Computed values

LDA predicts that MgCd<sub>2</sub>S<sub>3</sub> (P-3m1) (ε<sub>biax</sub> = +1.5% in the (0001) plane) has a volume of 19 A^3/atom.

r²SCAN predicts that Sc<sub>2</sub>AgGa<sub>3</sub> (P3m1) has a formation energy per atom of -0.6 eV atom⁻¹.